When orthorhombic NbRu3Ti4 in Pmmm, No. 47 is calculated with r²SCAN, the nearest neighbours (Ti–Ru) is 2.61 Å and the nearest neighbours (Ti–Nb) is 2.69 Å.

We ran r²SCAN on VFe2Ni6 in C2/m and found that its nearest neighbours (Fe–Ni) is 2.45 Å, its nearest neighbours (Ni–Ni) is 2.48 Å and its nearest neighbours (V–Ni) is 2.50 Å.

When tetragonal K2NaO4P in I-4, No. 82 is calculated with r²SCAN, the nearest neighbours (P–O) is 1.55 Å, the nearest neighbours (Na–O) is 2.23 Å and the nearest neighbours (K–O) is 2.61 Å.

When ScMn3Pt12 in P4/mmm is calculated with r²SCAN, the nearest neighbours (Mn–Pt) is 2.76 Å, the nearest neighbours (Pt–Pt) is 2.76 Å and the nearest neighbours (Sc–Pt) is 2.78 Å.